## Ti3AuAl2 in P4/mmm, tetragonal, (110) slab, 4.0 Å film
r2SCAN+SOC results
density of electronic states g(E) within roughly 0.2 eV on either side of the Fermi level: 1.626 states/eV per atom

## RuIr2NiAl4 in P4mm, tetragonal, (110) slab, 10.5 Å film
GGA-PBEsol results
density of electronic states g(E) within roughly 0.2 eV on either side of the Fermi level: 0.435 states/eV per atom

## Hf2TaS4Se2 in C2/m, monoclinic, 2D form, 4 layers
DFT-LDA results
density of electronic states g(E) within roughly 0.2 eV on either side of the Fermi level: 0.344 states/eV per atom

## FeCoNi3 in I4mm
DFT-LDA results
density of electronic states g(E) within roughly 0.2 eV on either side of the Fermi level: 1.271 states/eV per atom
electron spin polarization in an energy window around E_F: -64.98 %
largest local magnetic moment (spin contribution): 2.427 μ_B

## BaMn2Ge2 in I4/mmm, tetragonal, (100) slab, 6.0 Å film
r²SCAN results
density of electronic states g(E) within roughly 0.2 eV on either side of the Fermi level: 0.526 states/eV per atom
electron spin polarization in an energy window around E_F: -26.12 %
largest local magnetic moment (spin contribution): 3.082 μ_B

## ZrZn2Sb in I-4m2, tetragonal
r²SCAN results
density of electronic states g(E) within roughly 0.2 eV on either side of the Fermi level: 0.358 states/eV per atom
⟨v_F⟩: 5.331 10⁵ m/s

## Cr2Pd2C, (10-11)-oriented slab, about 7 Å thick (on the ordered crystal's own axes)
GGA-PBEsol results
remark: doubtful
density of electronic states g(E) within roughly 0.2 eV on either side of the Fermi level: 1.003 states/eV per atom
electron spin polarization in an energy window around E_F: 12.40 %
largest local magnetic moment (spin contribution): 1.665 μ_B

## LaNiSiN in P4/nmm, tetragonal, (100) slab, 7.6 Å film
GGA-PBEsol results
density of electronic states g(E) within roughly 0.2 eV on either side of the Fermi level: 0.588 states/eV per atom

## NiAs-type palladium monotelluride, (11-20) slab, 6.2 Å film
GGA-PBEsol results
remark: doubtful
density of electronic states g(E) within roughly 0.2 eV on either side of the Fermi level: 0.454 states/eV per atom

## RhCo2Pt in I-4m2, tetragonal, (100) slab, 7.4 Å film
GGA-PBEsol results
density of electronic states g(E) within roughly 0.2 eV on either side of the Fermi level: 1.424 states/eV per atom
electron spin polarization in an energy window around E_F: -42.03 %
largest local magnetic moment (spin contribution): 1.949 μ_B

## CoAg3Cu2 in P3m1
r²SCAN results
density of electronic states g(E) within roughly 0.2 eV on either side of the Fermi level: 0.410 states/eV per atom
electron spin polarization in an energy window around E_F: -35.49 %
largest local magnetic moment (spin contribution): 2.084 μ_B

## HgSnBi2 in R-3m, rhombohedral, (11-20) slab, 4.4 Å film
rev-vdW-DF2 results
density of electronic states g(E) within roughly 0.2 eV on either side of the Fermi level: 0.178 states/eV per atom

## VMo2 in C2/m
HSE results
density of electronic states g(E) within roughly 0.2 eV on either side of the Fermi level: 0.443 states/eV per atom

## Ni2AuZn, (100) film, about 8 Å thick (on the ordered crystal's own axes), with Cu for the outermost Au
GGA-PBEsol results
density of electronic states g(E) within roughly 0.2 eV on either side of the Fermi level: 0.998 states/eV per atom
electron spin polarization in an energy window around E_F: -17.12 %
largest local magnetic moment (spin contribution): 0.105 μ_B

## MgPd5Al4 in P4/mmm, tetragonal
r2SCAN+D3(BJ) results
density of electronic states g(E) within roughly 0.2 eV on either side of the Fermi level: 0.332 states/eV per atom

## V2NAs in P63/mmc
r²SCAN results
density of electronic states g(E) within roughly 0.2 eV on either side of the Fermi level: 0.772 states/eV per atom